{"compound": "CaBe2As2", "space_group": "P-3m1", "method": "GLLB-SC", "calculated lowest direct band-gap energy E_dir [eV]": 2.377}
{"compound": "Sc3YAl2N6", "space_group": "P-3m1", "method": "DFT-LDA", "remark": "doubtful: the gap is so narrow that the bands may be crossed or inverted", "calculated band-gap energy [eV]": 0.0}
{"compound": "B19 MoIr", "system": "(001) plane strained biaxially by +1%", "method": "DFT (PBEsol)", "lowest zone-center optical phonon frequency (negative if imaginary) [1/cm]": 98.99}
{"compound": "Ta2Nb", "space_group": "P4/nmm", "method": "DFT (PBEsol)", "density of states within about 0.2 eV of the Fermi energy [states/eV per atom]": 1.392}